At the GGA-PBE level, BeSe in P42/mnm shows a volume per atom of 18.2 Å3/atom.
At the GGA-PBEsol level, HfO6SnSr2 in P4/mmm, #123 shows a lattice constant a of 4.089 angstrom, a unit cell dimension c of 8.121 angstrom, a mass per unit volume of 6.950 g cm⁻³, a mean nearest-neighbour (NN) spacing of 2.202 angstrom, a distance from strontium to the closest atom in its first coordination shell of 2.867 angstrom and a maximum first-shell bond length around strontium of 2.895 angstrom.
According to HSEsol, a nanosheet of Bi2In3Sb2ScTe12 (isotropic in-plane strain of +1.5%) has a calculated smallest direct gap of 0.468 eV.
According to r²SCAN, beta-quartz GeO2 (remark: doubtful: it includes the strain energy of another functional's geometry) has an enthalpy of formation of -1.66 eV per atom. Measurements on GeO2 (amorphous) find a formation enthalpy of -128.3 kcal/mol (298 K, glass).